First-principles data

compound, space group, theory, remark, heat of formation [eV/atom]
cadmium polonide, "F-43m, #216", PET-MAD-S 1.6 (machine-learned potential), -, -0.37
Al3Ga4Ba, "P4/mmm, #123", r²SCAN+SOC, -, -0.26
Pd2PtHf, "I4/mmm, #139", PET-OMat-S (machine-learned potential), -, -0.90
CoTi3Zr3Se2, "P-62m, #189", HSE06, -, -0.76
Cu2Ni5Co3, "P3m1, #156", HSE06, doubtful: the cell isn't fully relaxed, -0.04
IrLu4La2Te2, "Amm2, #38", optPBE-vdW, -, -0.73
Rb2AuBi, Cmcm, PBEsol, -, -0.38
Ag2Au3Ba3, "Cmcm, #63", SG4, doubtful: it includes the strain energy of another functional's geometry, -0.46
MgRb2ClBr3, "Immm, #71", r²SCAN+D3(BJ), -, -2.14
Rh3Zr2Hf, "Immm, #71", HSE06, doubtful: it includes the strain energy of another functional's geometry, -1.06
Mn4Ni3Co, "Im-3m, #229", AM05, doubtful: it includes the strain energy of another functional's geometry, 0.08
RuPdP, F-43m, SCAN+rVV10, doubtful: it includes the strain energy of another functional's geometry, -0.52
PtCr3Zr8, "C222, #21", r²SCAN, doubtful: it includes the strain energy of another functional's geometry, -0.02
AlCu2Ni3, "P-3m1, #164", BEEF-vdW, doubtful: it includes the strain energy of another functional's geometry, -0.23
Hf10Ga6C, P-31m, r²SCAN+SOC, doubtful: it includes the strain energy of another functional's geometry, -0.63
AgSc3Mg2, "P4/mmm, #123", rVV10, doubtful: it includes the strain energy of another functional's geometry, -0.11